First-principles data

## GaN (10-10) (clean, 1 Mg in nearest like top-layer site not bonded to reaction site), reaction NH3(g) → NH2* + H* (dissociative adsorption; NH2 goes to the Ga atom and H to the N atom) at two bonded surface atoms (bare Ga and bare N), 1.32 nm² supercell
r2SCAN+rVV10 results
remark: this method missed its lab check on barriers; the adsorbed state is at another site
energy barrier measured from the adsorbed state: 0.93 eV

## gaseous CoCp(CO)(PH3), name: carbonyl(cyclopentadienyl)(phosphine)cobalt
G0W0@ωB97X-D3(BJ)//ωB97X-D3(BJ) results
remark: not checked against measurements
binding energy of occupied level 7, counted from the highest, with levels of like energy grouped: 11.4 eV
binding energy of occupied level 8, counted from the highest, with levels of like energy grouped: 13.0 eV
binding energy of occupied level 9, counted from the highest, with levels of like energy grouped: 13.8 eV
binding energy of occupied level 10, counted from the highest, with levels of like energy grouped: 14.0 eV
binding energy of occupied level 11, counted from the highest, with levels of like energy grouped: 14.1 eV
binding energy of occupied level 12, counted from the highest, with levels of like energy grouped: 14.8 eV

## crystalline InGaZnO4 (R3m) at a substitutional Ta doping level of 1.4×10²¹/cm³ (Zn-site fraction 11.1%), layered Ga/Zn ordering, periodically repeated neutral impurities of C_s symmetry, r2SCAN lattice of the pure host crystal, spin-orbit coupling not included
TASK on r2SCAN geometries results
remark: not checked against measurements; another form is close in energy, and other methods may prefer it
E_V(doped) − E_V(undoped) with the host cores aligned: -0.209 eV
retained spectral weight at the valence band maximum (VBM): 66 %
Ta contribution to the valence band maximum: 0.4 %
exchange splitting of the valence band maximum (minority minus majority spin): 0.004 eV
CBM energy of the doped crystal relative to the pristine CBM, after alignment at the host cores: -0.155 eV
retained spectral weight at the conduction band minimum (CBM): 98 %

## GaF3(01-12) slab with one more GaF3 unit, reaction Ga* + 3 F* + Ga(NMe2)3(g) → GaF2(NMe2)(g) + GaF(NMe2)2(g) at the added Ga atom (originally bonded to 6 F), 2.01 nm² supercell
RPBE//r2SCAN+rVV10 results
remark: r2SCAN+rVV10 missed its lab check on which materials etch
ΔE_rxn per atom removed (overall reaction): 0.36 eV

## bare Pd(111) following bromine adsorption, 7.6 × 10¹⁴ cm⁻² Br added, reaction Br(g) → Br(surface), 0.79 nm² supercell
r2SCAN+rVV10 results
remark: this method missed its lab check; a rebuilt layer, which a real surface needn't reach; its electronic state is in doubt; r2SCAN+rVV10's magnetism here may be an artefact
mean differential reaction energy over the range from zero to this coverage: -2.75 eV

## indium vacancy near the interface between Al2O3 and As-terminated In0.5Ga0.5As(001), depth 5.4 Å in In0.5Ga0.5As from interface 2, the lower (001) In0.5Ga0.5As face, As-terminated, in contact with Al2O3, bonded to 4 As
HSE06 results
remark: one site in one model; one charge is only metastable; this method missed its lab check; includes rebonding
configuration-coordinate difference ΔQ between the -1 and -3 charge states: 16.6 amu^½ Å

## polar o-phase of ZrO2 (Pca2₁), epitaxially strained to the (011) plane of the polar phase at +1% biaxial strain, in its own lowest-energy orientation
r2SCAN+rVV10 results
mean Bader charge on Zr atoms: 2.69 e
mean Bader charge on O atoms: -1.35 e

## gas-phase dissociation TiCl4(thf)⁺ → TiCl4⁺ + THF, thf: tetrahydrofuran
ωB97M-V//ωB97X-D3(BJ) results
remark: not checked against measurements
dissociation energy at 0 K: 2.44 eV

## bare α-quartz SiO2(0001), closed by siloxane bridges, reaction SiMe3(NMe2) → SiMe3* + NMe2* (dissociative adsorption), 1.44 nm² supercell
HSE06-D3(BJ)//r2SCAN+rVV10 results
remark: r2SCAN+rVV10 missed its lab check on barriers; another bond may react more easily; may be largely strain
E_a,rev: 0.11 eV

## interstitial H in amorphous In2O3 (in cells of 150 atoms), mean over sites, Fermi level at the conduction band minimum, against ½H2
DD-PBE0 results
remark: a learned potential made the glass; not checked against measurements
E_form, charge state +1: -1.09 eV
DFE in charge state -1 (hydride only in charge state -1): 1.53 eV

## amorphous In-Ga-Zn oxide (In:Ga:Zn = 1:3:2), O atom (bonded to 2 Ga and 1 Zn at 1.81 to 1.97 Å), defect-free, quenched sample 6
HSE06 on r2SCAN geometries results
remark: such values missed their lab check; a learned potential made the glass
¹⁷O quadrupolar coupling constant C_Q: 6.24 MHz

## α-aluminum(III) oxide, Ca replacing Al complexed with Si replacing Al, energetically preferred configuration in each charge state
DD-r2SCAN results
remark: not checked against measurements
P_min (q = 0), lowest principal value of the elastic dipole tensor P_ij (P > 0 for expansion): 9.6 eV
intermediate principal elastic dipole component, charge 0 (sign convention: positive = expansive): 17.5 eV
largest principal value of the elastic dipole tensor in charge state 0 (positive for lattice expansion): 17.5 eV

## clean Si(100)-p(2×2) buckled-dimer surface after addition of 16.9 F atoms per nm², recoil ejection of F from the surface, outermost F atom with 1 F-Si bond to the surface, recoil along the outward surface normal, 1.18 nm² cell, 0 K
r2SCAN molecular dynamics results
remark: not checked against measurements; may be off, as the trajectory didn't conserve energy well
estimated outward translational kinetic energy of emitted F3Si far from the surface, given a recoil of 4.419 eV: 0.06 eV

## CH3N(CH2)CH2CH(CH3)O on the θ-CuAl2(101) surface terminated by Al and Cu
rev-vdW-DF2 results
remark: the surface itself rearranges
net charge of the adsorbed species by Bader analysis: -1.69 e
ΔΦ upon adsorption (1 adsorbate per 1.41 nm²): -1.03 eV
wavenumber of the stiffest harmonic adsorbate mode: 3026 cm-1

## polar o-Hf0.25Zr0.75O2 with 6.25% of the cations replaced by Gd and 1.56% of the O sites left vacant as compensation, fully relaxed, single Zr23Hf7Gd2O63 SQS
r2SCAN+rVV10 results
effective CN of Gd: 6.4
average first-shell bond length of Gd: 2.296 Å
effective CN of Zr: 6.7
average first-shell bond length of Zr: 2.145 Å
effective CN of Hf: 6.6
average first-shell bond length of Hf: 2.126 Å

## disilicon dinitride oxide (Si2N2O) (Cmc2_1, #36), Ni replacing Si, total magnetic moment 5 μB for q = +1 and 4 μB for q = 0
r2SCAN results
remark: the spin is unsure; one charge would lose its carrier to a band; from an extrapolated curve; such barriers missed their lab check, and real ones can be far lower
height of the crossing point above the initial-state minimum in the configuration coordinate diagram, hole capture at q = 0: 0.16 eV
Marcus barrier height for hole trapping at the defect with charge 0: 0.16 eV